Computed values

monoclinic KHAs2O6 in P21/c / DFT (r2SCAN) / bulk modulus: 41 GPa
rhombohedral Sc4CoNi2Rh in R-3m / DFT (r2SCAN) / bulk modulus: 110 GPa